* CsCl-type CoSi in Pm-3m, Nb substituting for Co, 6.25% Nb: r2SCAN DOS within ~0.4 eV of E_F 0.282 states/eV per atom, spin polarization around the Fermi energy -5.67 %